Simulation summary

compound & method & remark & hole barrier [eV] \\
\hline
film of crystalline NbW on alumina, interfacial oxygen 4.5 nm⁻² & r²SCAN with HSE06 band edges & a learned potential made the glass; doubtful & 3.979 \\